Calculated properties

Task: estimate the RPBE result for K2CuBiBr6 (space group Fm-3m) (at 1 GPa).
Answer: hole conductivity effective mass (directional harmonic mean) 0.418 m_e

Q: What does GLLB-SC give for a free-standing 2D crystal of Bi2Sb4Se6Te3 (-1.2% in-plane biaxial strain)?
A: The hole conductivity effective mass (directional harmonic mean) is 1.680 m_e.

Q: What does PBEsol give for α-Si3N4 (remark: doubtful)?
A: The hole conductivity effective mass (directional harmonic mean) is 1.383 m_e.

Task: estimate the rev-vdW-DF2 result for SiH (space group P-3m1) (under biaxial strain of -1% in the (0001) plane) (remark: doubtful).
Answer: hole conductivity effective mass (directional harmonic mean) 0.288 m_e

Q: What does PBE give for C-type La2O3?
A: The hole conductivity effective mass (directional harmonic mean) is 1.833 m_e.

Task: estimate the LDA result for Sn2AlAgK4 (space group C2/m) (remark: doubtful: the gap is so narrow that the bands may be inverted).
Answer: hole conductivity effective mass (directional harmonic mean) 0.789 m_e

Q: What does PBEsol give for Na4Br3Cl (space group Pm-3m) ((001) in-plane biaxial strain of +2%, no out-of-plane cell relaxation)?
A: The hole conductivity effective mass (directional harmonic mean) is 1.047 m_e, the strain-induced change in total energy is 2.187 meV atom⁻¹ and the mean in-plane stress (negative in compression) is 1.017 GPa.

Q: What does mBJ give for SnC2O6 (space group C2)?
A: The hole conductivity effective mass (directional harmonic mean) is 2.352 m_e.

Task: estimate the PBEsol result for NbHf2FeO8 (space group Cmm2) (remark: doubtful).
Answer: hole conductivity effective mass (directional harmonic mean) 1.881 m_e

Task: estimate the r2SCAN+rVV10 result for Ge4Se3Te (space group Pm).
Answer: hole conductivity effective mass (directional harmonic mean) 0.361 m_e

Task: estimate the PBE result for ferroelectric LiTaO3 (space group R3c) (+0.5% biaxial strain in the (0001) plane) (remark: doubtful).
Answer: hole conductivity effective mass (directional harmonic mean) 2.041 m_e

Q: What does PBE give for a free-standing 2D crystal of GeF4 (remark: doubtful)?
A: The hole conductivity effective mass (directional harmonic mean) is 6.223 m_e.

Q: What does r2SCAN+D3(BJ)-ATM give for TaK3O8 (space group I-42m) (under biaxial strain of +1.5% in the (001) plane)?
A: The hole conductivity effective mass (directional harmonic mean) is 3.983 m_e, the strain-induced change in total energy is 2.205 meV atom⁻¹ and the mean in-plane stress (negative in compression) is 1.544 GPa.

Task: estimate the PBE result for Sc2LuF9 (space group Cmmm) (remark: doubtful).
Answer: hole conductivity effective mass (directional harmonic mean) 2.811 m_e

Q: What does rSCAN give for MoW3Se6Te2 (space group Pmm2) (sheared by +5.4% between the [010] and [001] axes)?
A: The hole conductivity effective mass (directional harmonic mean) is 0.899 m_e.

Q: What does RPBE give for zinc-blende InP (space group F-43m) (-1.2% biaxial strain in the (001) plane)?
A: The hole conductivity effective mass (directional harmonic mean) is 0.146 m_e.
In the lab, unstrained InP (F-43m) shows a hole mass of 0.4 m_e (averaged).

Task: estimate the LDA result for NaOH (space group Pbcm) ((010) in-plane biaxial strain of +1.5%, no out-of-plane cell relaxation) (remark: doubtful: it relaxed to a cell whose proportions differ from the given one's by over 8%).
Answer: hole conductivity effective mass (directional harmonic mean) 1.321 m_e and mean in-plane stress (negative in compression) 1.536 GPa

Task: estimate the PBEsol result for SnSi2O6 (space group C222) (remark: doubtful).
Answer: hole conductivity effective mass (directional harmonic mean) 1.944 m_e

Task: estimate the PBEsol result for HfGe2Si3N8 (space group Pm) (remark: doubtful).
Answer: hole conductivity effective mass (directional harmonic mean) 1.388 m_e

Q: What does r2SCAN+D3(BJ) give for Al2TeSe (space group R3m)?
A: The hole conductivity effective mass (directional harmonic mean) is 0.368 m_e.

Q: What does PBEsol give for Ga2Si2O7 (space group Fd-3m) (6 GPa)?
A: The hole conductivity effective mass (directional harmonic mean) is 1.454 m_e.

Q: What does PBE give for Al3Ga2InP6 (space group Pm) (under biaxial strain of +1.5% in the (010) plane)?
A: The hole conductivity effective mass (directional harmonic mean) is 0.314 m_e.

Task: estimate the PBEsol result for Al6GaInN8 (space group Pm).
Answer: hole conductivity effective mass (directional harmonic mean) 0.890 m_e

Q: What does PBE give for Sn3ZrS8 (space group R-3m) ((0001) in-plane biaxial strain of +1.5%, no out-of-plane cell relaxation) (remark: doubtful)?
A: The hole conductivity effective mass (directional harmonic mean) is 1.065 m_e.